According to r2SCAN, a Zn atom (bonded to 5 O; to 4 O without the defect; 2.70 Å from the defect) at interstitial H (charge -1; as a hydroxyl; nearest metals Zn at 2.4 Å, Ga at 2.4 Å, Zn at 2.7 Å, In at 3.1 Å and In at 3.3 Å) in InGaZnO4 in the amorphous phase (remark: not checked against measurements; a learned potential made the glass; metals trap two of the electrons, and in HSE06 such forms are almost never as stable as charge +1; includes a lasting rearrangement of the glass; without the cell's charged background, about 0.2 eV higher per unit of positive charge; with the core hole its sign may differ) has a Zn 1s binding energy shift in the initial-state approximation, relative to the Zn mean in the pristine film of -0.25 eV and an initial-state Zn 1s core-level binding energy shift relative to the same atom in the defect-free structure of -0.29 eV.